{"compound": "zinc blende AlAs", "system": "selenium replacing arsenic (Se_As)", "method": "r2SCAN with HSE06 band edges", "remark": "this method missed its lab check", "upper limit of the stable charge-state range [e]": 1, "q_min (lowest stable charge state) [e]": 0.00}
{"compound": "the reaction Rh(CH3C(O)CHC(CH2)O)(acac)* → Rh(acac)* + CH3C(O)CHC(CH2)O* on Rh(111)", "system": "acac: acetylacetonate", "method": "harmonic transition-state theory on r2SCAN+rVV10//rev-vdW-DF2", "remark": "the same calculation in rev-vdW-DF2 missed its lab check on barriers; DFT didn't follow the whole path; the slab's lower magnetic state isn't used", "log10 of the forward rate constant in s⁻¹ at 200 °C": -0.5, "log10 of the forward rate constant in s⁻¹ at 300 °C": 2.1, "log10 of the forward rate constant in s⁻¹ at 400 °C": 3.8, "log10 of the backward rate constant in site⁻¹ s⁻¹ at 300 °C and unit coverages": 9.3}